MnSn2F6 [C2/c]; r²SCAN+U; n-type DOS effective mass 0.53 mₑ; Nc at 300 K 9.7e+18 cm^-3; CB1–CB2 separation within the CBM spin channel 1.37 eV; energy separation to the opposite-spin conduction band minimum 0.17 eV; hole eff. mass 1.8 mₑ; m*_DOS,h 1.5 mₑ
rhombohedral I6Li2Nb [R-3]; r²SCAN+rVV10; n-type DOS effective mass 0.88 mₑ; Nc at 300 K 2.1e+19 cm^-3; CB1–CB2 separation within the CBM spin channel 0.13 eV; energy separation to the opposite-spin conduction band minimum 0.57 eV; hole eff. mass 3.3 mₑ; m*_DOS,h 3.7 mₑ
Ba2Mg12Sn7 [P-3]; DFT-r2SCAN; n-type DOS effective mass 1.4 mₑ; Nc at 300 K 4.1e+19 cm^-3; energy separation between the two lowest conduction bands 0.19 eV; hole eff. mass 0.30 mₑ; m*_DOS,h 0.38 mₑ; valence-band effective DOS at 300 K 5.9e+18 cm^-3
rhombohedral CeCsTe2 [R-3m]; r²SCAN+rVV10; n-type DOS effective mass 21 mₑ; Nc at 300 K 2.4e+21 cm^-3; CB1–CB2 separation within the CBM spin channel 0.00 eV; m*_DOS,h 26 mₑ; valence-band effective DOS at 300 K 3.4e+21 cm^-3; spacing between the uppermost valence band and the next one of like spin 0.81 eV
orthorhombic Ca2F5O2 [Cmmm]; DFT-r2SCAN; n-type DOS effective mass 9.1 mₑ; Nc at 300 K 6.9e+20 cm^-3; energy separation to the opposite-spin conduction band minimum 0.97 eV; hole eff. mass 12 mₑ; m*_DOS,h 14 mₑ; valence-band effective DOS at 300 K 1.3e+21 cm^-3
cubic Mg3NiO4 [Pm-3m]; r²SCAN+U; n-type DOS effective mass 3.3 mₑ; Nc at 300 K 1.5e+20 cm^-3; CB1–CB2 separation within the CBM spin channel 0.63 eV; hole eff. mass 1.6 mₑ; m*_DOS,h 12 mₑ; valence-band effective DOS at 300 K 1.1e+21 cm^-3
orthorhombic MnO6PSb [Pbcn]; r²SCAN+U; n-type DOS effective mass 0.50 mₑ; Nc at 300 K 8.8e+18 cm^-3; CB1–CB2 separation within the CBM spin channel 0.11 eV; hole eff. mass 14 mₑ; m*_DOS,h 17 mₑ; valence-band effective DOS at 300 K 1.8e+21 cm^-3
PbGeF6 [R-3]; DFT-r2SCAN; n-type DOS effective mass 0.76 mₑ; Nc at 300 K 1.7e+19 cm^-3; energy separation between the two lowest conduction bands 2.01 eV; hole eff. mass 7.7 mₑ; m*_DOS,h 19 mₑ; valence-band effective DOS at 300 K 2.1e+21 cm^-3
K2SnS4 [C2/m]; r²SCAN+rVV10; n-type DOS effective mass 1.5 mₑ; Nc at 300 K 4.4e+19 cm^-3; energy separation between the two lowest conduction bands 0.22 eV; hole eff. mass 0.97 mₑ; m*_DOS,h 2.5 mₑ; valence-band effective DOS at 300 K 9.9e+19 cm^-3
rhombohedral CdK2S8Zr3 [R3m]; r²SCAN+rVV10; n-type DOS effective mass 2.2 mₑ; Nc at 300 K 8.1e+19 cm^-3; energy separation between the two lowest conduction bands 0.00 eV; hole eff. mass 0.95 mₑ; m*_DOS,h 3.1 mₑ; valence-band effective DOS at 300 K 1.3e+20 cm^-3
tetragonal Br5KPb2 [I4/mcm]; r²SCAN+rVV10; n-type DOS effective mass 0.97 mₑ; Nc at 300 K 2.4e+19 cm^-3; energy separation between the two lowest conduction bands 0.26 eV; hole eff. mass 2.2 mₑ; m*_DOS,h 6.0 mₑ; valence-band effective DOS at 300 K 3.7e+20 cm^-3
tetragonal Mo2O8SmTl [P4/nnc]; DFT-r2SCAN; n-type DOS effective mass 2.2 mₑ; Nc at 300 K 8e+19 cm^-3; energy separation between the two lowest conduction bands 0.00 eV; hole eff. mass 2.3 mₑ; m*_DOS,h 4.6 mₑ; valence-band effective DOS at 300 K 2.5e+20 cm^-3